## SbNiF₆ in R3̄, #148, under 4.5 GPa
LDA (VWN) results
electronic density of states near the Fermi level (within about 0.2 eV): 0.329 states/eV per atom
near-EF spin polarization: -67.81 %
maximum spin magnetic moment on a single atom: 1.427 μ_B

## intermetallic Hf₆NiGa₂ in P6̄2m, #189, uniaxially strained by -0.5% along [0001]
PET-OMat-S (machine-learned potential) results
atomic volume: 19.3 Å³/atom